Simulation summary

formula  symmetry  method  L*  a* coordinate in CIELAB color space  yellowness (b*)  chroma C*
ScZrPd14 intermetallic  #123  r2SCAN meta-GGA  81  -4  -1  4
Li4RuPdGa2  P-4m2  r2SCAN meta-GGA  84  2  4  5